Computed values

G0W0 with spin-orbit coupling predicts that Tl$_3$InSn$_3$O$_{12}$ (thallium indium tin oxide) in No. 2 has a computed E$_{gap}$ of 1.6 eV.
r2SCAN predicts that the (01-15) surface of Zr2TiVN4 in R-3m has a work function of 2.8 eV.
r2SCAN predicts that Ca$_{10}$As$_2$S$_7$ in No. 36 has a computed E$_{gap}$ of 1.0 eV.
r2SCAN gives LiGeB$_6$(110) in No. 64 a surface energy σ of 2.4 J/m^2.
r2SCAN predicts that the (0001) surface of KGdO$_2$ (potassium gadolinium oxide) in No. 166 has a surface energy σ of 0.7 J/m^2.
r2SCAN gives BaBe$_{13}$ intermetallic in No. 174 a net magnetization of 0.0 μB per atom.
a search for surface states (r2SCAN) gives yttrium orthoaluminate in No. 185 a computed total extent of surface states into the band gap of 0.74 eV, a computed extent of occupied surface states into the band gap of 0.38 eV and a computed extent of unoccupied surface states into the band gap of 0.35 eV.
r2SCAN+rVV10 predicts that GeSi$_5$ in No. 55 has a density of 2.82 g/cm^3, an energy above the lowest-energy combination of other phases of 39 meV/atom and an energy of cohesion of 4.65 eV per atom.
HSE06 gives AgPaO$_3$ (silver protactinium oxide) in No. 62 a computed E$_{gap}$ of 3.6 eV.
r2SCAN gives AlTaN2 in P3m1 a volume per atom of 11 A^3/atom.
r2SCAN predicts that CeY$_3$N$_4$ (cerium yttrium nitride) in No. 221 (remark: the magnetic order is undecided) has a net magnetization of 0.0 μB per atom.
HSE06 gives MnMgCu$_9$KSb$_4$S$_{13}$ in No. 5 a computed E$_g$^dir of 2.15 eV and a density of 4.34 g/cm^3.